With rigid-ion Morse (force field), we obtain for BaSrTi2O6 (Fm-3m) (+2% biaxial strain in the (111) plane) a ΔE vs. the undeformed cell of 11.17 meV atom⁻¹ and a ⟨σ∥⟩ (tension positive) of 6.929 GPa.